{"formula": "gallium zinc oxide (amorphous, 1 Ga per 5 Zn)", "case": "Zn atom (bonded to 4 O at 1.94 to 2.05 Å) (the lower in coupling of 2 such), sample 6, generated by quenching, no defect introduced", "xc": "LAK on r²SCAN geometries", "remark": "such values missed their lab check; a learned potential made the glass", "C_Q (e²qQ/h) of ⁶⁷Zn [MHz]": -19.7}
{"formula": "amorphous mixed oxide of indium, gallium and zinc in the atomic proportions 1:3:6", "case": "Zn atom (bonded to 4 O; 2.59 Å from the defect) at interstitial H (charge +1; as a hydroxyl; nearest metals Zn at 2.5 Å, Zn at 2.5 Å, Zn at 2.6 Å, Ga at 3.1 Å and In at 3.6 Å)", "xc": "LAK on r²SCAN geometries", "remark": "such values missed their lab check; a learned potential made the glass; includes a lasting rearrangement of the glass", "C_Q (e²qQ/h) of ⁶⁷Zn [MHz]": 15.3}
{"formula": "amorphous mixed oxide of indium, gallium and zinc in the atomic proportions 5:1:3", "case": "Zn atom (bonded to 4 O; 2.81 Å from the defect) at interstitial H (charge -1; as a hydroxyl; nearest metals Zn at 2.5 Å, Zn at 2.8 Å, In at 2.8 Å, In at 2.8 Å and Zn at 2.8 Å)", "xc": "HSE06 on r²SCAN geometries", "remark": "such values missed their lab check; a learned potential made the glass; it may ionize in a larger cell; metals trap two of the electrons, and in HSE06 such forms are almost never as stable as charge +1; includes a lasting rearrangement of the glass", "C_Q (e²qQ/h) of ⁶⁷Zn [MHz]": 22.6}
{"formula": "amorphous In-Ga-Zn oxide (In:Ga:Zn = 2:1:3)", "case": "Zn atom (with a share of the trapped electrons; neighbours O at 1.92, 1.97 and 1.97 Å; nearest metal In at 2.80 Å; 4.25 Å from the defect) at interstitial H (charge -1; as a hydroxyl; nearest metals Zn at 2.5 Å, In at 2.7 Å, Zn at 2.7 Å, Zn at 2.8 Å and In at 3.1 Å)", "xc": "LAK on r²SCAN geometries", "remark": "such values missed their lab check; a learned potential made the glass; metals trap two of the electrons, and in HSE06 such forms are almost never as stable as charge +1; includes a lasting rearrangement of the glass", "C_Q (e²qQ/h) of ⁶⁷Zn [MHz]": 27.5, "ηQ": 0.41}
{"formula": "amorphous In-Ga-Zn oxide (In:Ga:Zn = 5:1:6)", "case": "Zn atom (bonded to 3 O and 1 H; to 4 O without the defect; 1.89 Å from the defect) at an O vacancy holding one H (charge +1; as H on metal; the missing O was bonded to 4 Zn; nearest metals Zn at 1.9 Å, Zn at 1.9 Å, Zn at 1.9 Å, Zn at 2.2 Å and Ga at 3.4 Å)", "xc": "LAK on r²SCAN geometries", "remark": "such values missed their lab check; a learned potential made the glass", "C_Q (e²qQ/h) of ⁶⁷Zn [MHz]": 25.1}
{"formula": "amorphous Ga-Zn oxide (Ga:Zn = 1:1)", "case": "Zn atom (bonded to 4 O; 3.23 Å from the defect) at an O vacancy with one H 2.4 Å away (charge -1; as H on metal; the missing O was bonded to 1 Ga and 2 Zn; the metals nearest to the vacant site are Ga at 1.4 Å, Zn at 1.6 Å, Zn at 1.7 Å, Ga at 3.3 Å and Ga at 3.4 Å)", "xc": "LAK on r²SCAN geometries", "remark": "such values missed their lab check; a learned potential made the glass; metals trap two of the electrons", "C_Q (e²qQ/h) of ⁶⁷Zn [MHz]": 19.1}
{"formula": "gallium zinc oxide (amorphous, 1 Ga per 2 Zn)", "case": "Zn atom (bonded to 4 O; 3.96 Å from the defect) at an O vacancy holding one H (charge -1; as H on metal; the missing O was bonded to 1 Ga and 3 Zn; nearest metals Ga at 1.7 Å, Zn at 1.9 Å, Zn at 2.1 Å, Zn at 2.3 Å and Ga at 3.5 Å)", "xc": "LAK on r²SCAN geometries", "remark": "such values missed their lab check; a learned potential made the glass; metals trap two of the electrons, and in HSE06 such forms are almost never as stable as charge +1", "C_Q (e²qQ/h) of ⁶⁷Zn [MHz]": 15.6}
{"formula": "amorphous mixed oxide of indium, gallium and zinc in the atomic proportions 1:3:2", "case": "Zn atom (bonded to 4 O; 2.70 Å from the defect) at interstitial H (charge -1; as a hydroxyl; nearest metals Ga at 2.4 Å, Ga at 2.7 Å, Ga at 2.7 Å, Zn at 2.7 Å and Zn at 2.7 Å)", "xc": "LAK on r²SCAN geometries", "remark": "such values missed their lab check; a learned potential made the glass; metals trap two of the electrons, and in HSE06 such forms are almost never as stable as charge +1; includes a lasting rearrangement of the glass", "C_Q (e²qQ/h) of ⁶⁷Zn [MHz]": 18.6}
{"formula": "indium zinc oxide (amorphous, 1 In per 2 Zn)", "case": "Zn atom (bonded to 5 O; to 4 O without the defect; 3.92 Å from the defect) at an O vacancy with one H 3.9 Å away (charge -1; as H on metal; the missing O was bonded to 1 In and 3 Zn; the metals nearest to the vacant site are In at 1.7 Å, Zn at 1.8 Å, In at 2.4 Å, In at 2.5 Å and Zn at 3.2 Å)", "xc": "HSE06 on r²SCAN geometries", "remark": "such values missed their lab check; a learned potential made the glass; it may ionize in a larger cell; metals trap two of the electrons, and in HSE06 such forms are almost never as stable as charge +1; includes a lasting rearrangement of the glass", "C_Q (e²qQ/h) of ⁶⁷Zn [MHz]": 22.6}
{"formula": "amorphous In-Zn oxide (In:Zn = 1:1)", "case": "Zn atom (bonded to 4 O; 2.96 Å from the defect) at interstitial H (charge -1; as a hydroxyl; nearest metals Zn at 2.6 Å, Zn at 2.6 Å, In at 2.7 Å, In at 2.7 Å and Zn at 3.0 Å)", "xc": "r2SCAN", "remark": "such values missed their lab check; a learned potential made the glass; it may ionize in a larger cell; metals trap two of the electrons, and in HSE06 such forms are almost never as stable as charge +1; includes a lasting rearrangement of the glass", "C_Q (e²qQ/h) of ⁶⁷Zn [MHz]": 8.5, "ηQ": 0.81}
{"formula": "amorphous mixed oxide of indium, gallium and zinc in the atomic proportions 2:1:2", "case": "Zn atom (bonded to 4 O; 3.33 Å from the defect) at an O vacancy with one H 2.2 Å away (charge -1; as H on metal; the missing O was bonded to 2 In and 1 Zn; the metals nearest to the vacant site are Zn at 1.7 Å, In at 2.0 Å, In at 2.4 Å, Zn at 2.9 Å and Ga at 3.5 Å)", "xc": "HSE06 on r²SCAN geometries", "remark": "such values missed their lab check; a learned potential made the glass; metals trap two of the electrons, and in HSE06 such forms are almost never as stable as charge +1", "C_Q (e²qQ/h) of ⁶⁷Zn [MHz]": -13.9}
{"formula": "amorphous mixed oxide of indium, gallium and zinc in the atomic proportions 1:1:2", "case": "Zn atom (bonded to 4 O; 2.59 Å from the defect) at interstitial H (charge +1; as a hydroxyl; nearest metals Ga at 2.5 Å, Zn at 2.6 Å, Ga at 2.7 Å, In at 2.7 Å and In at 2.8 Å)", "xc": "r2SCAN", "remark": "such values missed their lab check; a learned potential made the glass; includes a lasting rearrangement of the glass", "C_Q (e²qQ/h) of ⁶⁷Zn [MHz]": -23.8, "ηQ": 0.25}
{"formula": "amorphous mixed oxide of indium, gallium and zinc in the atomic proportions 1:2:1", "case": "Zn atom (neighbours O at 2.03, 2.10, 2.11 and 2.13 Å; H at 1.61 Å; nearest metal Zn at 3.09 Å; 1.61 Å from the defect) at an O vacancy holding one H (charge -1; as H on metal; the missing O was bonded to 2 Ga and 1 Zn; nearest metals Ga at 1.4 Å, Ga at 2.1 Å, Zn at 2.6 Å, Ga at 2.9 Å and Ga at 3.1 Å)", "xc": "LAK on r²SCAN geometries", "remark": "such values missed their lab check; a learned potential made the glass; it may ionize in a larger cell; metals trap two of the electrons, and in HSE06 such forms are almost never as stable as charge +1", "C_Q (e²qQ/h) of ⁶⁷Zn [MHz]": -26.1, "ηQ": 0.72}
{"formula": "indium zinc oxide (amorphous, 1 In per 3 Zn)", "case": "Zn atom (bonded to 4 O at 1.95 to 2.01 Å), sample 7, generated by quenching, no defect introduced", "xc": "r²SCAN with semicore states", "remark": "such values missed their lab check; a learned potential made the glass; the sign means little, as η is near 1", "C_Q (e²qQ/h) of ⁶⁷Zn [MHz]": -13.4}
{"formula": "indium zinc oxide (amorphous, 1 In per 5 Zn)", "case": "Zn atom (bonded to 3 O; 3.72 Å from the defect) at an O vacancy (charge 0; the missing O was bonded to 4 Zn; nearest metals Zn at 1.6 Å, Zn at 1.7 Å, Zn at 1.8 Å, Zn at 2.0 Å and Zn at 3.4 Å)", "xc": "LAK on r²SCAN geometries", "remark": "such values missed their lab check; a learned potential made the glass", "C_Q (e²qQ/h) of ⁶⁷Zn [MHz]": 52.1}
{"formula": "amorphous In-Ga-Zn oxide (In:Ga:Zn = 1:4:1)", "case": "Zn atom (bonded to 4 O; 2.86 Å from the defect) at interstitial H (charge -1; as H on metal; nearest metals Ga at 1.6 Å, Zn at 2.4 Å, Ga at 2.8 Å, Zn at 2.9 Å and Ga at 3.0 Å)", "xc": "r2SCAN", "remark": "such values missed their lab check; a learned potential made the glass; usually not the lowest form at this charge", "C_Q (e²qQ/h) of ⁶⁷Zn [MHz]": 20.2, "ηQ": 0.43}
{"formula": "gallium zinc oxide (amorphous, 2 Ga per 1 Zn)", "case": "Zn atom (bonded to 5 O; to 6 O without the defect; 3.55 Å from the defect) at interstitial H (charge +1; as a hydroxyl; nearest metals Ga at 2.4 Å, Ga at 2.5 Å, Zn at 2.5 Å, Ga at 2.6 Å and Ga at 3.4 Å)", "xc": "r2SCAN", "remark": "such values missed their lab check; a learned potential made the glass; includes a lasting rearrangement of the glass", "C_Q (e²qQ/h) of ⁶⁷Zn [MHz]": -20.7, "ηQ": 0.72}
{"formula": "amorphous mixed oxide of indium, gallium and zinc in the atomic proportions 1:1:4", "case": "Zn atom (bonded to 4 O; 3.58 Å from the defect) at an O vacancy (charge 0; the missing O was bonded to 1 In and 3 Zn; nearest metals Zn at 1.5 Å, Zn at 1.6 Å, Zn at 1.6 Å, In at 2.4 Å and Zn at 3.6 Å)", "xc": "LAK on r²SCAN geometries", "remark": "such values missed their lab check; a learned potential made the glass", "C_Q (e²qQ/h) of ⁶⁷Zn [MHz]": -28.7}
{"formula": "amorphous mixed oxide of indium, gallium and zinc in the atomic proportions 3:1:1", "case": "Zn atom (bonded to 4 O; 2.29 Å from the defect) at interstitial H (charge +1; as a hydroxyl; nearest metals Zn at 2.3 Å, In at 2.6 Å, In at 2.6 Å, In at 2.6 Å and In at 3.0 Å)", "xc": "HSE06 on r²SCAN geometries", "remark": "such values missed their lab check; a learned potential made the glass; the structure isn't a minimum in HSE06; includes a lasting rearrangement of the glass", "C_Q (e²qQ/h) of ⁶⁷Zn [MHz]": 17.6}